DFT results

Crystal & Space group & Method & V/N [Å³/atom] \\
\hline
TaMnRh$_2$ & P4/mmm & PET-OMat-S (machine-learned potential) & 14.6 \\
HgP$_2$ & Pna2$_1$ & PBEsol & 22.6 \\